First-principles data

MACE-MPA-0 (machine-learned potential) run on Pd3Ni3Cd2 (Pmmm) finished: ΔEf = 0.0 eV per atom